With hybrid DFT (HSE06), we obtain for Mg2Hg2SeS3 (Pm) a calculated VBM–CBM gap of 1.80 eV.